First-principles data

According to r²SCAN, Sn$_{2}$CdMgAs$_{4}$ [I$\bar{4}$, tetragonal] (temperature: 300, carriers: holes, doping: 19) has an AMSET hole mobility along the second-best axis at 300 K of 144 cm² V⁻¹ s⁻¹, a relative contribution of polar optical phonons to hole scattering in the pure crystal at 300 K of 92 %, a hole POP scattering rate at 300 K (undoped crystal) of 20.3 per ps, a μ$_{p}$ from AMSET at 300 K and 10¹⁹ holes/cm³ of 118 cm² V⁻¹ s⁻¹, a σ (p = 10¹⁹ cm⁻³, 300 K, AMSET) of 188 S/cm and a peak thermoelectric power factor (PF) for holes along the most favorable axis calculated with AMSET at 300 K of 25.1 μW/(cm K²).